First-principles data

Compound & Symmetry & Case & Method & Remark & Result \\
\hline
TaAuAg & P4/nmm & (110) face, 6.0 Å thick film & HISS & doubtful: it includes the strain energy of another functional's geometry & E$_{surf}$ 1.72 J/m2 \\
Ag6InAl & R-3 & (11-20) surface, 3.8 Å film & DFT (LDA) & - & computed bandgap 0.00 eV \\
CaB$_{2}$S$_{4}$ & Cc & neutral missing boron atom (3-fold site), 42-atom simulation cell, with respect to the elemental phases & r²SCAN+D4 & doubtful: it includes the strain energy of another functional's geometry & defect formation enthalpy ΔH$_{f}$ 2.61 eV \\
Ba3Sr3Mg2 & Immm & (100) surface, 8.9 Å film & SG4 & doubtful: it includes the strain energy of another functional's geometry & E$_{surf}$ 0.41 J/m2 \\
GeSiN$_{2}$O & Pmm2 & neutral missing oxygen atom (next to 2 Si), 40-atom simulation cell, with respect to the elemental phases & DFT-PBEsol & - & defect formation enthalpy ΔH$_{f}$ 5.34 eV \\
braggite PdPt$_{3}$S$_{4}$ & - & bismuth atom occupying a sulfur lattice site, substitution level 1/16 & DFT-HSE06 & - & computed largest gap near E$_{F}$ 0.643 eV; computed ε(lowest unoccupied) − ε(highest occupied) 0.000 eV \\
Zr$_{2}$AlSi$_{2}$ & Immm & (100) face, 7.7 Å thick film & DFT-r2SCAN & - & work function φ 4.21 eV \\
α-V2O5 & Pmmn & Au substituting for V, 1 in 8 & MGGAC & - & total spin magnetic moment of the cell 2.003 Bohr magnetons; highest spin moment of any atom 0.984 Bohr magnetons \\
RuCuAl$_{2}$ & Fm-3m & - & DFT-r2SCAN & - & lattice parameter a 5.936 angstrom; density 6.943 g/cc; nearest-neighbor distance averaged over all atoms 2.570 angstrom; smallest interatomic separation 2.570 angstrom \\
KCO$_{2}$H & Cmcm & (100) face, 5.8 Å thick film & SCAN & - & computed lowest direct bandgap 5.263 eV \\
TaPt$_{2}$Ni & F222 & - & DFT-PBEsol & - & computed bandgap 0.00 eV \\
Cd$_{2}$ZnSeTe$_{2}$ & Cmc2$_{1}$ & - & WC & - & effective mass of electrons 0.06 m0 \\
AgZnGaTe$_{3}$ & Cm & (010) face, 4.3 Å thick film & DFT-PBEsol & - & VBM depth below vacuum 5.13 eV \\
CuAgTlAlS$_{4}$ & I-4 & - & OFR2 & - & mixing enthalpy with respect to I-4 Ag$_{2}$TlAlS$_{4}$ and I-4 Cu$_{2}$TlAlS$_{4}$ -4.662 meV per atom \\
Al$_{2}$B$_{3}$N$_{5}$ & Imm2 & gallium atom occupying a boron lattice site (site 2 of 2), substitution level 1/15 & DFT-PBEsol & - & energy of substitution 1.60 eV \\
Hf$_{2}$Co$_{2}$In & - & (100) film, thickness ≈ 7 Å, indices referred to the ordered cell & DFT-PBEsol & - & electronic DOS in a window of about ±0.2 eV centered on the Fermi energy 0.799 states/eV per atom \\